compound  case  functional  Wiberg bond index (WBI) for the new Si-F bond
intermediate 2 for HF/H3O⁺ cleavage of the Si–N bond of Si(NHSiH3)(OH)2–NHSiH3, a cluster model of silicon nitride, in water  3 further explicit waters, etchant at 1 mol/L, its parts already together, associative path; at this point: adduct  ωB97M-V/SMD//B3LYP-D4  0.48